Crystal	Space group	System	Method	Remark	Result
LaYBi2(11-20)	R-3m	9.1 Å thick film	r2SCAN+SOC	-	electronic DOS in a window of about ±0.2 eV centered on the Fermi energy 0.227 states/eV per atom
Pd5Ni(110)	P4/mmm	5.8 Å thick film	DFT-LDA	-	electronic DOS in a window of about ±0.2 eV centered on the Fermi energy 2.028 states/eV per atom; spin polarisation in the vicinity of the Fermi level -34.21 %; maximum atom-resolved spin moment 0.902 Bohr magnetons
Hf2MoPd(110)	P4/mmm	4.7 Å thick film	r2SCAN+SOC	-	electronic DOS in a window of about ±0.2 eV centered on the Fermi energy 1.109 states/eV per atom
Ti2CrCN2	Immm	(010) surface, 8.3 Å film	DFT (PBEsol)	-	electronic DOS in a window of about ±0.2 eV centered on the Fermi energy 0.507 states/eV per atom; spin polarisation in the vicinity of the Fermi level 44.62 %; maximum atom-resolved spin moment 1.919 Bohr magnetons
ScHfN(11-20)	P3m1	4.8 Å thick film	DFT (PBEsol)	-	electronic DOS in a window of about ±0.2 eV centered on the Fermi energy 1.162 states/eV per atom
Zr4VCN4	I4mm	(110) surface, 9.0 Å film	DFT (PBEsol)	-	electronic DOS in a window of about ±0.2 eV centered on the Fermi energy 0.391 states/eV per atom; maximum atom-resolved spin moment 0.595 Bohr magnetons
ZrCuSi2(100)	P4/nmm	3.7 Å thick film	DFT (PBEsol)	-	electronic DOS in a window of about ±0.2 eV centered on the Fermi energy 0.671 states/eV per atom
Hf5Ru4In	P4/mmm	(110) surface, 4.5 Å film	r2SCAN+SOC	doubtful	electronic DOS in a window of about ±0.2 eV centered on the Fermi energy 0.733 states/eV per atom
Hf2PdCu2(100)	P4/mbm	3.4 Å thick film	DFT (r2SCAN)	doubtful	electronic DOS in a window of about ±0.2 eV centered on the Fermi energy 0.924 states/eV per atom
FeCo2Pt3Ni2	P4mm	-	r2SCAN+rVV10	-	electronic DOS in a window of about ±0.2 eV centered on the Fermi energy 0.751 states/eV per atom; spin polarisation in the vicinity of the Fermi level -61.53 %; maximum atom-resolved spin moment 3.062 Bohr magnetons
RuCuO4	-	(010) thin film, ~9 Å thick ({100} of the parent tetragonal lattice), outermost O replaced by N	DFT-LDA	-	electronic DOS in a window of about ±0.2 eV centered on the Fermi energy 0.330 states/eV per atom
Heusler TiNi2Ga	Fm-3m	-	DFT-LDA	-	electronic DOS in a window of about ±0.2 eV centered on the Fermi energy 0.842 states/eV per atom; mean carrier speed at the Fermi energy 2.749 10⁵ m/s
In5Al(010)	Cmmm	13.2 Å thick film	DFT (r2SCAN)	doubtful	electronic DOS in a window of about ±0.2 eV centered on the Fermi energy 0.419 states/eV per atom
WAlO4(010)	Cmmm	13.3 Å thick film	DFT (r2SCAN)	-	electronic DOS in a window of about ±0.2 eV centered on the Fermi energy 0.311 states/eV per atom
Mg8Bi	I4/mmm	(001) surface, 8.9 Å film	DFT (PBEsol)	doubtful	electronic DOS in a window of about ±0.2 eV centered on the Fermi energy 0.519 states/eV per atom
Sc5SeS5(010)	P-1	16.4 Å thick film	r2SCAN+SOC	-	electronic DOS in a window of about ±0.2 eV centered on the Fermi energy 0.362 states/eV per atom
Mg4YPt2(001)	P42/mnm	4.4 Å thick film	DFT (PBEsol)	doubtful	electronic DOS in a window of about ±0.2 eV centered on the Fermi energy 0.734 states/eV per atom
La2CuSi	R3m	(11-20) surface, 4.2 Å film	DFT (PBEsol)	-	electronic DOS in a window of about ±0.2 eV centered on the Fermi energy 0.963 states/eV per atom
GaAl5(11-20)	P-6m2	8.5 Å thick film	MS0	doubtful	electronic DOS in a window of about ±0.2 eV centered on the Fermi energy 0.354 states/eV per atom
Nb8Fe	Fmmm	(001) surface, 13.6 Å film	HSEsol	-	electronic DOS in a window of about ±0.2 eV centered on the Fermi energy 0.858 states/eV per atom
CaPtGeSi2	I4mm	-	hybrid DFT (HSE06)	-	electronic DOS in a window of about ±0.2 eV centered on the Fermi energy 0.233 states/eV per atom
Ti3WRu4(11-20)	R-3m	4.3 Å thick film	hybrid DFT (HSE06)	-	electronic DOS in a window of about ±0.2 eV centered on the Fermi energy 0.528 states/eV per atom
Ni2MnGa	I4/mmm	(100) surface, 3.7 Å film	DFT (r2SCAN)	-	electronic DOS in a window of about ±0.2 eV centered on the Fermi energy 0.572 states/eV per atom; spin polarisation in the vicinity of the Fermi level -9.20 %; maximum atom-resolved spin moment 4.119 Bohr magnetons
SrPdAgAs2	P4/nmm	(100) surface, 8.8 Å film	DFT (PBEsol)	-	electronic DOS in a window of about ±0.2 eV centered on the Fermi energy 0.372 states/eV per atom